Q: What does DFT (PBE) give for the (10-10) surface of Ga5AlN6 (space group P31m) (4.8 Å film)?
A: The average distance from each atom to its closest neighbor is 1.877 angstrom, the vertical distance between the film's topmost and bottommost nuclei is 3.288 angstrom and the shortest interatomic distance is 1.856 angstrom.

Task: estimate the DFT (PBE) result for the CrMoCN(11-20) surface (space group P3m1, no. 156) (d_slab = 5.6 Å) (remark: doubtful).
Answer: average distance from each atom to its closest neighbor 1.946 angstrom, vertical distance between the film's topmost and bottommost nuclei 4.092 angstrom and shortest interatomic distance 1.853 angstrom

Q: What does DFT (PBEsol) give for the L10 NiFe(110) surface (space group P4/mmm, no. 123) (d_slab = 5.3 Å)?
A: The average distance from each atom to its closest neighbor is 2.442 angstrom, the vertical distance between the film's topmost and bottommost nuclei is 3.458 angstrom and the shortest interatomic distance is 2.431 angstrom.

Q: What does DFT-LDA give for the GeSi2N4(010) surface (space group P2_1/m, no. 11) (d_slab = 4.4 Å)?
A: The average distance from each atom to its closest neighbor is 1.695 angstrom, the vertical distance between the film's topmost and bottommost nuclei is 3.635 angstrom and the shortest interatomic distance is 1.610 angstrom.

Task: estimate the DFT (PBEsol) result for the In3Ga2P4As(010) surface (space group Imm2, no. 44) (d_slab = 4.1 Å).
Answer: average distance from each atom to its closest neighbor 2.396 angstrom, vertical distance between the film's topmost and bottommost nuclei 6.025 angstrom and shortest interatomic distance 2.290 angstrom

Task: estimate the DFT (PBEsol) result for the Li3AlGa2O6(100) surface (space group C2/m, no. 12) (d_slab = 8.4 Å).
Answer: average distance from each atom to its closest neighbor 1.854 angstrom, vertical distance between the film's topmost and bottommost nuclei 7.109 angstrom and shortest interatomic distance 1.760 angstrom

Q: What does r2SCAN meta-GGA give for the CuPN2(110) surface (space group I-42d, no. 122) (d_slab = 9.3 Å)?
A: The average distance from each atom to its closest neighbor is 1.714 angstrom, the vertical distance between the film's topmost and bottommost nuclei is 8.941 angstrom and the shortest interatomic distance is 1.548 angstrom.

Q: What does DFT (PBEsol) give for the BaCdPF(100) surface (space group P4/nmm, no. 129) (d_slab = 4.3 Å)?
A: The average distance from each atom to its closest neighbor is 2.529 angstrom, the vertical distance between the film's topmost and bottommost nuclei is 2.206 angstrom and the shortest interatomic distance is 2.522 angstrom.

Task: estimate the DFT (PBEsol) result for the (001) surface of Cr3S4 (space group C2/m) (5.2 Å film) (remark: not the ground state).
Answer: average distance from each atom to its closest neighbor 2.171 angstrom, vertical distance between the film's topmost and bottommost nuclei 4.220 angstrom and shortest interatomic distance 2.117 angstrom

Q: What does DFT (PBEsol) give for the (111) surface of W3Ni (space group Pm-3m) (8.9 Å film)?
A: The average distance from each atom to its closest neighbor is 2.676 angstrom, the vertical distance between the film's topmost and bottommost nuclei is 6.574 angstrom and the shortest interatomic distance is 2.671 angstrom.

Task: estimate the DFT (PBE) result for a (001) film of NiO (about 8 Å thick, with Cd for the outermost Ni).
Answer: average distance from each atom to its closest neighbor 1.991 angstrom, geometric thickness (center to center of the outermost atoms) 7.630 angstrom and distance from a substituted site to the nearest host atom in the film 2.285 angstrom

Q: What does DFT (PBEsol) give for the Ti2NbAl3(10-10) surface (space group P-3m1, no. 164) (d_slab = 3.9 Å)?
A: The average distance from each atom to its closest neighbor is 2.672 angstrom, the vertical distance between the film's topmost and bottommost nuclei is 2.737 angstrom and the shortest interatomic distance is 2.644 angstrom.

Q: What does DFT (PBE) give for the MgYTl(10-10) surface (space group P-62m, no. 189) (d_slab = 6.5 Å)?
A: The average distance from each atom to its closest neighbor is 2.989 angstrom, the vertical distance between the film's topmost and bottommost nuclei is 5.019 angstrom and the shortest interatomic distance is 2.917 angstrom.

Q: What does r2SCAN meta-GGA give for the HfCoNiSi2(010) surface (space group C2/m, no. 12) (d_slab = 7.4 Å)?
A: The average distance from each atom to its closest neighbor is 2.320 angstrom, the vertical distance between the film's topmost and bottommost nuclei is 5.935 angstrom and the shortest interatomic distance is 2.196 angstrom.

Task: estimate the DFT (PBEsol) result for the rutile IrO2(001) surface (d_slab = 7.9 Å).
Answer: average distance from each atom to its closest neighbor 1.920 angstrom, vertical distance between the film's topmost and bottommost nuclei 6.324 angstrom and shortest interatomic distance 1.887 angstrom

Q: What does DFT (PBE) give for the CrSi2-type NbGe2(0001) surface (d_slab = 4.5 Å)?
A: The average distance from each atom to its closest neighbor is 2.640 angstrom, the vertical distance between the film's topmost and bottommost nuclei is 2.522 angstrom and the shortest interatomic distance is 2.640 angstrom.

Q: What does DFT (PBE) give for the zincblende GaN(110) surface (d_slab = 6.4 Å)?
A: The average distance from each atom to its closest neighbor is 1.906 angstrom, the vertical distance between the film's topmost and bottommost nuclei is 4.894 angstrom and the shortest interatomic distance is 1.864 angstrom.

Task: estimate the DFT (PBEsol) result for the 15R-ZnS(11-20) surface (d_slab = 3.8 Å).
Answer: average distance from each atom to its closest neighbor 2.234 angstrom, vertical distance between the film's topmost and bottommost nuclei 2.227 angstrom and shortest interatomic distance 2.234 angstrom

Task: estimate the DFT (PBE) result for the hcp Co(10-10) surface (space group P6_3/mmc, no. 194) (d_slab = 6.5 Å).
Answer: average distance from each atom to its closest neighbor 2.435 angstrom, vertical distance between the film's topmost and bottommost nuclei 4.874 angstrom and shortest interatomic distance 2.428 angstrom

Q: What does DFT (PBEsol) give for the TaInS2(11-20) surface (space group P-6m2, no. 187) (d_slab = 6.6 Å)?
A: The average distance from each atom to its closest neighbor is 2.498 angstrom, the vertical distance between the film's topmost and bottommost nuclei is 5.037 angstrom and the shortest interatomic distance is 2.344 angstrom.

Q: What does PBE+D3(BJ) give for a sheet of BiInSb2Te6 (space group Cm) (1 layer)?
A: The average distance from each atom to its closest neighbor is 2.995 angstrom, the geometric thickness (center to center of the outermost atoms) is 7.397 angstrom, the lattice parameter a is 4.269 angstrom and the lattice parameter b is 7.354 angstrom.

Task: estimate the DFT-LDA result for the CdSb(010) surface (space group Pbca, no. 61) (d_slab = 4.1 Å).
Answer: average distance from each atom to its closest neighbor 2.738 angstrom, vertical distance between the film's topmost and bottommost nuclei 2.232 angstrom and shortest interatomic distance 2.738 angstrom

Q: What does DFT (PBE) give for the rocksalt TaC(001) surface (d_slab = 4.5 Å)?
A: The average distance from each atom to its closest neighbor is 2.160 angstrom, the vertical distance between the film's topmost and bottommost nuclei is 2.284 angstrom and the shortest interatomic distance is 2.160 angstrom.

Q: What does PBE+D3(BJ) give for a sheet of Pt2SSe2Te (space group P3m1) (1 layer)?
A: The average distance from each atom to its closest neighbor is 2.530 angstrom, the geometric thickness (center to center of the outermost atoms) is 7.735 angstrom and the lattice parameter a is 3.770 angstrom.

Q: What does r2SCAN meta-GGA give for the ordered Cd0.5Zn0.5O(010) surface (space group Cm, no. 8) (d_slab = 8.5 Å)?
A: The average distance from each atom to its closest neighbor is 1.988 angstrom, the vertical distance between the film's topmost and bottommost nuclei is 7.128 angstrom and the shortest interatomic distance is 1.875 angstrom.

Task: estimate the DFT (PBE) result for the ordered CuTe0.5Se0.5(11-20) surface (space group P-6m2, no. 187) (d_slab = 6.1 Å).
Answer: average distance from each atom to its closest neighbor 2.429 angstrom, vertical distance between the film's topmost and bottommost nuclei 4.614 angstrom and shortest interatomic distance 2.369 angstrom

Task: estimate the r2SCAN meta-GGA result for the (100) surface of KAg2AsO4 (space group I-42m) (5.9 Å film).
Answer: average distance from each atom to its closest neighbor 1.950 angstrom, vertical distance between the film's topmost and bottommost nuclei 4.787 angstrom and shortest interatomic distance 1.690 angstrom

Q: What does PBE+D3(BJ) give for a nanosheet of BiSbSeTe2 (space group Pm, no. 6) (1L nanosheet)?
A: The average distance from each atom to its closest neighbor is 2.950 angstrom, the geometric thickness (center to center of the outermost atoms) is 7.531 angstrom, the lattice parameter a is 4.214 angstrom and the lattice parameter b is 7.295 angstrom.

Task: estimate the r2SCAN meta-GGA result for the (11-20) surface of NaSnP (space group P63mc) (5.9 Å film).
Answer: average distance from each atom to its closest neighbor 2.633 angstrom, vertical distance between the film's topmost and bottommost nuclei 4.365 angstrom and shortest interatomic distance 2.441 angstrom

Q: What does r2SCAN meta-GGA give for the (110) surface of Th (space group Fm-3m) (7.0 Å film)?
A: The average distance from each atom to its closest neighbor is 3.461 angstrom, the vertical distance between the film's topmost and bottommost nuclei is 5.035 angstrom and the shortest interatomic distance is 3.461 angstrom.

Q: What does DFT (PBEsol) give for the CaPd2P2(100) surface (space group I4/mmm, no. 139) (d_slab = 6.2 Å)?
A: The average distance from each atom to its closest neighbor is 2.427 angstrom, the vertical distance between the film's topmost and bottommost nuclei is 4.386 angstrom and the shortest interatomic distance is 2.176 angstrom.

Q: What does DFT (PBE) give for the Mg5Ge(10-10) surface (space group R32, no. 155) (d_slab = 9.4 Å)?
A: The average distance from each atom to its closest neighbor is 2.843 angstrom, the vertical distance between the film's topmost and bottommost nuclei is 8.816 angstrom and the shortest interatomic distance is 2.682 angstrom.